Calculated properties

Task: estimate the DFT-r2SCAN result for CsCl-type LaZn in #221.
Answer: mean Bader basin volume (La) 25.8 Å³ and mean Bader basin volume (Zn) 27.1 Å³

Q: What does DFT-r2SCAN give for strontium calcium orthosilicate (SrCaSiO4) in #11?
A: The mean Bader basin volume (Sr) is 17.2 Å³, the mean Bader basin volume (Ca) is 11.7 Å³, the mean Bader basin volume (Si) is 2.7 Å³ and the mean Bader basin volume (O) is 16.5 Å³.

Q: What does DFT-r2SCAN give for Sc3AuO in #140?
A: The mean Bader basin volume (Sc) is 11.3 Å³, the mean Bader basin volume (Au) is 36.9 Å³ and the mean Bader basin volume (O) is 12.0 Å³.

Task: estimate the r²SCAN+U result for Cu3(PO4)F3 in R3.
Answer: mean Bader basin volume (Cu) 12.1 Å³, mean Bader basin volume (P) 2.7 Å³, mean Bader basin volume (O) 15.1 Å³ and mean Bader basin volume (F) 15.0 Å³

Q: What does r²SCAN+U give for Na2MgMn2O6 in #12?
A: The mean Bader basin volume (Na) is 8.1 Å³, the mean Bader basin volume (Mg) is 4.4 Å³, the mean Bader basin volume (Mn) is 6.7 Å³ and the mean Bader basin volume (O) is 14.1 Å³.

Q: What does DFT-r2SCAN give for Sc2S3 in R-3c?
A: The mean Bader basin volume (Sc) is 10.2 Å³ and the mean Bader basin volume (S) is 28.5 Å³.

Task: estimate the DFT-r2SCAN result for Ba12Pd6Ag in #204.
Answer: mean Bader basin volume (Ba) 37.9 Å³, mean Bader basin volume (Pd) 37.2 Å³ and mean Bader basin volume (Ag) 63.9 Å³

Q: What does DFT-r2SCAN give for HfTi3Al3 in #176?
A: The mean Bader basin volume (Hf) is 18.0 Å³, the mean Bader basin volume (Ti) is 14.3 Å³ and the mean Bader basin volume (Al) is 19.3 Å³.

Task: estimate the r²SCAN+rVV10 result for MgSb2 in #71.
Answer: mean Bader basin volume (Mg) 7.7 Å³ and mean Bader basin volume (Sb) 34.9 Å³

Q: What does DFT-r2SCAN give for Rb3LiCu2F9 in P-3m1?
A: The mean Bader basin volume (Rb) is 21.0 Å³, the mean Bader basin volume (Li) is 3.4 Å³, the mean Bader basin volume (Cu) is 7.9 Å³ and the mean Bader basin volume (F) is 13.2 Å³.

Q: What does DFT-r2SCAN give for Yb4Mg3H14 in #189?
A: The mean Bader basin volume (Yb) is 15.8 Å³, the mean Bader basin volume (Mg) is 5.5 Å³ and the mean Bader basin volume (H) is 9.8 Å³.

Task: estimate the DFT-r2SCAN result for Y2MgRh5Si2 in #127.
Answer: mean Bader basin volume (Y) 14.0 Å³, mean Bader basin volume (Mg) 6.0 Å³, mean Bader basin volume (Rh) 21.9 Å³ and mean Bader basin volume (Si) 10.6 Å³

Q: What does DFT-r2SCAN give for Ag2IrF7 in #15?
A: The mean Bader basin volume (Ag) is 20.1 Å³, the mean Bader basin volume (Ir) is 10.7 Å³ and the mean Bader basin volume (F) is 12.5 Å³.

Task: estimate the r²SCAN+rVV10 result for Cs2UAs2S6 in #12.
Answer: mean Bader basin volume (Cs) 38.1 Å³, mean Bader basin volume (U) 17.9 Å³, mean Bader basin volume (As) 25.5 Å³ and mean Bader basin volume (S) 33.1 Å³

Task: estimate the DFT-r2SCAN result for ZrFeZn4 in #216.
Answer: mean Bader basin volume (Zr) 15.0 Å³, mean Bader basin volume (Fe) 15.7 Å³ and mean Bader basin volume (Zn) 14.4 Å³

Q: What does DFT-r2SCAN give for Sc2CoPtGa4 in #38?
A: The mean Bader basin volume (Sc) is 11.3 Å³, the mean Bader basin volume (Co) is 16.2 Å³, the mean Bader basin volume (Pt) is 23.8 Å³ and the mean Bader basin volume (Ga) is 16.7 Å³.

Q: What does DFT-r2SCAN give for PbYbCuSe3 in #62?
A: The mean Bader basin volume (Pb) is 24.9 Å³, the mean Bader basin volume (Yb) is 15.2 Å³, the mean Bader basin volume (Cu) is 14.0 Å³ and the mean Bader basin volume (Se) is 30.4 Å³.

Task: estimate the DFT-r2SCAN result for Ag2AsS2 in #7.
Answer: mean Bader basin volume (Ag) 20.4 Å³, mean Bader basin volume (As) 20.2 Å³ and mean Bader basin volume (S) 23.2 Å³

Task: estimate the r²SCAN+rVV10 result for C16H14Cl2N4OZn in #2.
Answer: mean Bader basin volume (Zn) 11.7 Å³, mean Bader basin volume (C) 10.7 Å³, mean Bader basin volume (O) 14.2 Å³, mean Bader basin volume (N) 10.6 Å³, mean Bader basin volume (H) 5.9 Å³ and mean Bader basin volume (Cl) 32.8 Å³

Task: estimate the DFT-r2SCAN result for La5MgZn4 in #123.
Answer: mean Bader basin volume (La) 27.0 Å³, mean Bader basin volume (Mg) 29.0 Å³ and mean Bader basin volume (Zn) 27.5 Å³

Q: What does DFT-r2SCAN give for AgZn in #63?
A: The mean Bader basin volume (Ag) is 17.6 Å³ and the mean Bader basin volume (Zn) is 13.6 Å³.

Task: estimate the DFT-r2SCAN result for Gd4Zr3O12 in #1.
Answer: mean Bader basin volume (Gd) 14.4 Å³, mean Bader basin volume (Zr) 10.3 Å³ and mean Bader basin volume (O) 14.0 Å³

Task: estimate the DFT-r2SCAN result for PdB2O4 in #122.
Answer: mean Bader basin volume (Pd) 17.5 Å³, mean Bader basin volume (B) 1.1 Å³ and mean Bader basin volume (O) 11.2 Å³

Task: estimate the DFT-r2SCAN result for NdAuPb in P63/mmc.
Answer: mean Bader basin volume (Nd) 21.8 Å³, mean Bader basin volume (Au) 27.9 Å³ and mean Bader basin volume (Pb) 29.4 Å³